First-principles data

In experiments on unstrained ZrO2 (tetragonal, P42/nmc), the static permittivity is 26 (ceramic, 298 K, at 100 kHz). According to PBEsol, ZrO2 (P42/nmc) (+3% uniaxial strain along [110], other dimensions held) has a static dielectric constant of 113.5.
According to PBE+D3(BJ), NaGaSeTe (R3m) (on the lattice of InGaSeTe) has a mean distance to the nearest neighbour of 2.764 Å and a mean distance from the Na site to its 4 nearest neighbours of 2.909 Å.
At the PBE level, RuCo2Si6 (P-3m1) (at 10 GPa) shows a lattice constant a of 3.737 Å, a lattice constant c of 9.596 Å, a density of 5.545 g/cm³, a mean distance to the nearest neighbour of 2.269 Å, a shortest distance from Si to its first shell of neighbours of 2.218 Å and a longest distance from Si to its first shell of neighbours of 2.648 Å.
According to PBEsol, CdZn6Se3Te4 (R3m) (+3% biaxial strain in the (0001) plane) (remark: doubtful: the gap is so narrow that the bands may be inverted) has an electron effective mass of 0.07 electron masses.